transition-state theory on rev-vdW-DF2//r2SCAN+rVV10 (no better than guessing on published processes) run on bare Ru(0001) versus bare amorphous Al2O3, initial uptake of bis(ethylcyclopentadienyl)ruthenium with no inhibitor, precursor at 10 Pa (remark: this method missed its lab check on sticking probabilities; first steps on ideal surfaces, not a film's selectivity; one patch of a glass that a learned potential made; the limits are for a further step that takes 1 s or no time; this approach missed its lab check on selectivity; uptake on Ru(0001) may be too high; uptake on bare Al2O3 may be too high) finished: lower limit of log10 of the uptake rate on Ru(0001) over that on bare Al2O3 (150 °C) = 0.0, lower limit of log10 of the uptake rate on Ru(0001) over that on bare Al2O3 (250 °C) = 12.1, lower limit of log10 of the uptake rate on Ru(0001) over that on bare Al2O3 (350 °C) = 10.9, upper limit of log10 of the uptake rate on Ru(0001) over that on bare Al2O3 (150 °C) = 21.8, upper limit of log10 of the uptake rate on Ru(0001) over that on bare Al2O3 (250 °C) = 21.0, upper limit of log10 of the uptake rate on Ru(0001) over that on bare Al2O3 (350 °C) = 20.5